First-principles data

crystal, space group, system, method, remark, result
pristine (101) facet of anatase TiO2, -, "surface Ti atom (bonded to 5 O, and to O of the adsorbate; 0.8 Å below the adsorbate-free surface's top heavy atom) beside intact adsorbed O3, coverage 0.86 per nm²", r2SCAN on r2SCAN+rVV10 geometries, -, "Q_Bader of Ti (ground state) 2.29 e; net Bader charge of the core-ionized titanium atom, core-hole charge included 2.09 e"
interstitially incorporated Ti in amorphous W64B20N16, -, "relaxed from the largest voids, mean over sites", r²SCAN, a learned potential made the glass, QTAIM charge of Ti at the equilibrium position 1.45 e; volume of the Bader basin of Ti at its resting site 8.3 Å3; magnetic moment of Ti at rest (not at a saddle point) 0 Bohr magnetons; d_NN of Ti at its relaxed site 2.04 Å
Ni3Si (trinickel silicide), Pm-3m, Ti interstitial migration, r²SCAN, -, "net atomic charge of Ti from Bader analysis, lowest-energy state 1.47 e; μ(Ti) in the lowest-energy state 0.02 Bohr magnetons; ground-state relaxation volume 24.7 Å3; closest Ti-Ni contact in the lowest-energy structure 2.48 Å; closest Ti-Si contact in the lowest-energy structure 2.64 Å"
an extra Ti atom in hydrogenated amorphous silicon carbonitride (SiCN:H) with 21% H, -, "charge 0, mean over cells", r²SCAN, the glass is a bond-switching model; the guest binds to a flaw of the glass in some cells, q_Bader(Ti) at the starting point of migration 1.88 e; total magnetic moment in the initial state of migration 0.0 Bohr magnetons; nearest-neighbour distance of Ti in the initial state of migration 1.82 Å; initial-state strain energy of the glass matrix for migration 6.02 eV
zircon-type hafnium orthosilicate, -, "substitutional Al on the Si site complexed with substitutional Ti on the Hf site (Al_{Si}–Ti_{Hf}), charge -1, atom: Ti with 8 O at 1.89 to 2.29 Å, part of the defect", r²SCAN, -, QTAIM atomic charge of Ti in the ground state 2.38 e
bare Ti(0001), -, "surface Ti atom (bonded to 9 Ti, and to O and C of the adsorbate; level with the adsorbate-free surface's top heavy atom; one of 2 alike) beside reacted HCOOH (split into CHO2 (on Ti) and H (on Ti)), coverage 0.84 per nm²", r2SCAN on r2SCAN+rVV10 geometries, other products may be lower, "Q_Bader of Ti (ground state) 0.49 e; net Bader charge of the core-ionized titanium atom, core-hole charge included -0.29 e"
clean (001)-oriented C54 TiSi2 surface, -, "surface Ti atom (bonded to 8 Si, and to Br of the adsorbate; 0.1 Å above the adsorbate-free surface's top heavy atom; one of 2 alike) beside reacted Br2 (split into 2 × Br (on Ti)), coverage 0.64 per nm²", r2SCAN on r2SCAN+rVV10 geometries, "the thin slab distorts; the surface is metastable, as it has a lower form; other products may be lower", "Q_Bader of Ti (ground state) 1.36 e; net Bader charge of the core-ionized titanium atom, core-hole charge included 0.95 e"